DFT results

Ti in place of one Si atom 2.8 Å below the Si/Ti-terminated C54-TiSi2(131) surface, axes a < b < c
functional: rev-vdW-DF2
remark: this method missed its lab check on pure metals
substitution energy (Ti taken from solid Ti, Si returned to solid Si): 0.55 eV
segregation energy (from the like site 4.6 Å deep, negative if this site is favored): -0.25 eV

Ge-substituted tetragonal MoSi₂(112) (Si-terminated, one Si → Ge, site depth 0.5 Å)
functional: BEEF-vdW on rescaled rev-vdW-DF2 geometries
remark: the same calculation in rev-vdW-DF2 missed its lab check on pure metals
substitution energy (Ge taken from solid Ge, Si returned to solid Si): 0.05 eV
segregation energy (from the like site 4.4 Å deep, negative if this site is favored): -0.64 eV

S substituting for one Rh atom 4.5 Å beneath the stepped Rh(211) surface
functional: RPBE on rescaled rev-vdW-DF2 geometries
remark: the same calculation in rev-vdW-DF2 missed its lab check on pure metals; run without spin, though it may be magnetic
substitution energy (S taken from gaseous H2S minus H2, Rh returned to solid Rh): 1.60 eV

Hf substituting for one Ru atom 0.8 Å beneath the stepped Ru(101̄5) surface
functional: RPBE on rescaled rev-vdW-DF2 geometries
remark: the same calculation in rev-vdW-DF2 missed its lab check on pure metals
substitution energy (Hf taken from solid Hf, Ru returned to solid Ru): -1.65 eV
segregation energy (from the like site 3.9 Å deep, negative if this site is favored): -0.79 eV